{"compound": "AsNbO5", "space_group": "P4/n", "system": "Cl at the O position (Cl_O), multiplicity 2, Wyckoff letter c, fractional position 0.25, 0.25, 0.73", "method": "r²SCAN with HSE06 band edges", "remark": "further charges may be stable", "(0/+) charge transition level above the VBM [eV]": 4.01, "(0/+) charge transition level below the CBM [eV]": 0.82}
{"compound": "(11-2) K4(H6TeO6)(P4O12)·2H2O surface", "space_group": "C2/c", "system": "terminated by H (out of H2O3), with O (out of K2HO2), O, H, K2HO (out of K2HO2), KO2P, HO3 (out of H2O3) and P beneath, from the bulk band edges", "method": "r2SCAN", "E_vac − E_VBM [eV]": 6.9}